Computed values

formula & symmetry & case & functional & remark & result \\
\hline
Ta3VS10 & Amm2 & - & r2SCAN & - & formation energy -0.7 eV per atom \\
MoTe2 & - & sheet, -1.6% biaxial strain in its plane & WC & - & E$_{vac}$ − E$_F$ 4.5 eV \\
HfS$_4$V & Pc & - & PBE & - & formation energy -1.0 eV per atom \\
orthorhombic lanthanum orthotantalate & - & - & PBEsol & - & formation energy -3.3 eV per atom \\
Fe2CoNi & Pmmm & +0.5% uniaxial strain along [010] & WC & - & DOS near E$_F$ (about ±0.2 eV) 0.948 states/eV per atom; average v$_F$ 3.118 10⁵ m/s; spin polarisation of the electronic states near the Fermi level -59.00 %; maximum local spin moment 2.684 Bohr magnetons \\
GeSSe & Cc & -3% uniaxial strain along [001], other dimensions held & PBEsol & - & E(ε) − E(0) 4.238 meV per atom; uniaxial stress (tension positive) -1.804 GPa \\
Sr3Al3Si2TaO14 & P321 & - & HSE06 & - & calculated minimum direct band gap 6.468 eV \\
Pt$_2$Se$_6$Sn & - & freestanding sheet, biaxially strained in plane by +0.5% & PBEsol & - & VBM depth below vacuum 5.5 eV \\
CdMg$_2$O$_4$Pb & P4mm & - & r2SCAN & - & calculated minimum direct band gap 1.379 eV \\
HfV3O8 & P2/m & - & PBE & - & average nearest-neighbor distance at the 6-coordinate V site 1.957 angstrom \\
GeNa$_2$Zn & Cmcm & - & WC & doubtful & DOS near E$_F$ (about ±0.2 eV) 0.087 states/eV per atom \\
GeSb$_2$Se$_4$ & - & freestanding sheet & rVV10 & doubtful & VBM depth below vacuum 5.7 eV \\